Calculated properties

[DFT (PBEsol)] Ta2NbRu3 (space group P4/mmm): wavenumber of the lowest-lying optical phonon at the Brillouin zone centre (negative if imaginary) = 68.67 cm-1